At the r2SCAN meta-GGA level, the (110) surface of TiTa3C4 (Pm-3m) (ending in half a plane of Ta2C2 over TiTaC2) shows a Δz of surface Ta (positive away from the slab center) of -0.25 Å and a Δz of surface C (positive away from the slab center) of -0.06 Å. According to r²SCAN+rVV10, the (101) surface of GaAlSb2 (I-42d) (ending in half a plane of Sb over Ga, Sb and Al) has a Δz of surface Sb (positive away from the slab center) of -0.19 Å. At the r2SCAN meta-GGA level, the (001) SrSe2O5 surface (P-1) (outermost layer O, subsurface Se) shows a Δz of surface O (positive away from the slab center) of -0.29 Å. At the r2SCAN meta-GGA level, the (100) CaLaMg surface (P4/nmm) (outermost layer a half layer of CaLaMg, subsurface CaLaMg) shows a Δz of surface Ca (positive away from the slab center) of -0.07 Å, a Δz of surface La (positive away from the slab center) of -0.15 Å and a Δz of surface Mg (positive away from the slab center) of 0.09 Å. According to r2SCAN meta-GGA, the (110) Al4SnO7 surface (Pmn21) (outermost layer O, subsurface Sn) has a Δz of surface O (positive away from the slab center) of -0.16 Å. According to r2SCAN meta-GGA, the (0001) LaRh3B2 surface (P6/mmm) (outermost layer a half layer of Rh, subsurface LaB2) has a Δz of surface Rh (positive away from the slab center) of -0.49 Å. According to r2SCAN meta-GGA, the (100) Cs3AlO3 surface (P21/c) (outermost layer Cs, subsurface O) has a Δz of surface Cs (positive away from the slab center) of -0.29 Å. At the r2SCAN meta-GGA level, the (210) surface of Co2Ge (Pnma) (ending in CoGe over Co) shows a Δz of surface Ge (positive away from the slab center) of 0.17 Å and a Δz of surface Co (positive away from the slab center) of -0.11 Å. At the r2SCAN meta-GGA level, the (110) MnAsS surface (Pmn21) (outermost layer AsS, subsurface Mn) shows a Δz of surface As (positive away from the slab center) of 0.01 Å and a Δz of surface S (positive away from the slab center) of 0.07 Å. At the r2SCAN meta-GGA level, the (021) surface of W5Mo (Cmmm) (ending in half a plane of Mo over W) shows a Δz of surface Mo (positive away from the slab center) of -0.22 Å. At the r2SCAN meta-GGA level, the (100) Ho2Al surface (Pnma) (outermost layer Ho, subsurface Ho and Al) shows a Δz of surface Ho (positive away from the slab center) of -0.17 Å. At the r2SCAN meta-GGA level, the (101) melilite-type Dy2Be2GeO7 surface (outermost layer BeO (out of BeO2), subsurface O (out of BeO2) and DyO) shows a Δz of surface O (positive away from the slab center) of 0.05 Å and a Δz of surface Be (positive away from the slab center) of -0.15 Å. According to r2SCAN meta-GGA, the (10-1) GaP2O6F surface (C2/c) (outermost layer PO, subsurface GaO4F) has a Δz of surface P (positive away from the slab center) of -0.85 Å and a Δz of surface O (positive away from the slab center) of 0.74 Å. At the r²SCAN+U level, the (110) pyrochlore Mn2In2O7 surface (outermost layer a half layer of MnIn, subsurface 2 O) shows a Δz of surface Mn (positive away from the slab center) of -0.43 Å and a Δz of surface In (positive away from the slab center) of -0.18 Å. At the r2SCAN meta-GGA level, the (010) BaAg2TiS4 surface (I222) (outermost layer 2 S, subsurface BaAg2Ti) shows a Δz of surface S (positive away from the slab center) of 0.09 Å. According to r2SCAN meta-GGA, the (10-10) surface of La3FeAlS7 (P63) (ending in half a plane of Fe over S) has a Δz of surface Fe (positive away from the slab center) of -0.70 Å. According to r2SCAN meta-GGA, the (110) Be2C surface (Fm-3m) (outermost layer a half layer of Be2C, subsurface Be2C) has a Δz of surface Be (positive away from the slab center) of -0.08 Å and a Δz of surface C (positive away from the slab center) of -0.06 Å. According to r2SCAN meta-GGA, the (001) Au2InSn surface (Pmmn) (outermost layer Sn, subsurface 2 Au) has a Δz of surface Sn (positive away from the slab center) of -0.09 Å. At the r2SCAN meta-GGA level, the (0001) AlB2-type MgB2 surface (P6/mmm) (outermost layer a half layer of Mg, subsurface 2 B) shows a Δz of surface Mg (positive away from the slab center) of -0.22 Å. At the r2SCAN meta-GGA level, the (010) Bi3AlO6 surface (Cmc21) (outermost layer 2 O, subsurface O) shows a Δz of surface O (positive away from the slab center) of -0.10 Å. At the r²SCAN+rVV10 level, the (001) surface of La6SbP2Te3 (C2/m) (ending in half a plane of Sb over La) shows a Δz of surface Sb (positive away from the slab center) of 0.08 Å. According to r2SCAN meta-GGA, the (10-1) monoclinic AgSCN surface (outermost layer S, subsurface C) has a Δz of surface S (positive away from the slab center) of 0.06 Å. According to r2SCAN meta-GGA, the (10-1) CaMn2Bi2 surface (P21/m) (outermost layer Bi, subsurface Mn) has a Δz of surface Bi (positive away from the slab center) of 0.07 Å. At the r2SCAN meta-GGA level, the (110) surface of Mg3BN3 (P4/mmm) (ending in Mg3BN3 over Mg3BN3) shows a Δz of surface Mg (positive away from the slab center) of -0.03 Å, a Δz of surface N (positive away from the slab center) of 0.01 Å and a Δz of surface B (positive away from the slab center) of 0.06 Å.